First-principles data

At the PET-MAD-S 1.6 (machine-learned potential) level, In3B2As4Sb (R3m) shows a formation energy of 0.15 eV/atom.
At the r2SCAN level, PbSi3 (Fmm2) (remark: without LO-TO splitting) shows a highest zone-center phonon frequency of 469 cm-1.
At the r2SCAN level, Sn2Pb2SeTe3 (R3m) (+0.5% biaxial strain in the (0001) plane) shows a volume of 32.4 Å³/atom.
According to PBEsol, Hf2CuH2 (I4/mmm) has an elastic constant C33 of 202.9 GPa, an elastic constant C44 of 66.27 GPa, a Drude plasma energy (mean over directions) of 4.312 eV, a Drude plasma energy (in the basal plane) of 4.468 eV, a Drude plasma energy (along c) of 3.981 eV and a resistivity times mean free path, ρλ (mean over directions) of 9.890 10⁻¹⁶ Ω m².
At the r2SCAN level, Sn2NbHf3 (Amm2) shows a volume of 21.0 Å³/atom.
According to PET-OMAD-S (machine-learned potential), Ga6AuLa (P4/mmm) (at 5 GPa) has a lowest optical phonon at the zone centre (negative if imaginary) of 24.84 cm⁻¹.
At the r2SCAN0 level, AlLuBr4Cl2 (C2) shows a computed band gap of 6.15 eV.
According to HSE06, HgMn3Te4 (P1) (+3% uniaxial strain along [010]) has a largest spin moment on one atom of 4.488 μB.